crystal; space group; system; functional; remark; surface energy [J/m²]
(100)-oriented AgNiSrGe surface; P4/nmm; 4.0 Å film; r²SCAN; doubtful: it includes the strain energy of another functional's geometry; 0.91
(100)-oriented InCu3Se4 surface; I-42m; 11.2 Å film; GGA-PBEsol; -; 0.72
(001)-oriented SnTi2 surface; I4/mmm; 18.0 Å film; vdW-DF2; doubtful: it includes the strain energy of another functional's geometry; 2.56
(100)-oriented RhSrGe3 surface; I4mm; 4.4 Å film; LDA; doubtful: it includes the strain energy of another functional's geometry; 1.12
BaPd2Ag4; I4/mmm; (100) surface, 7.0 Å film; SevenNet-l3i5 (machine-learned potential); -; 0.67
(010)-oriented HgAg2GeSe3Te surface; Cm; 12.6 Å film; r2SCAN+SOC; doubtful: it includes the strain energy of another functional's geometry; 0.28
(010)-oriented Mo2C surface; Pnnm; 10.4 Å film; r2SCAN+SOC; doubtful: it includes the strain energy of another functional's geometry; 3.11
(100)-oriented Al2Cu2Ca surface; P4/nmm; 4.1 Å film; HSE; doubtful: it includes the strain energy of another functional's geometry; 1.07
(10-10)-oriented IrLaSb surface; P-62m; 6.5 Å film; optB88-vdW; doubtful: it includes the strain energy of another functional's geometry; 1.15
Mg2GeSe4; I-42m; (101) surface, 15.7 Å film; PET-OMat-S (machine-learned potential); -; 0.27
(110)-oriented AuMgSr2 surface; P4/mmm; 8.1 Å film; r2SCAN+SOC; doubtful: it includes the strain energy of another functional's geometry; 0.54
(010)-oriented Al3AgTi2 surface; Cmmm; 18.6 Å film; LDA; doubtful: it includes the strain energy of another functional's geometry; 2.11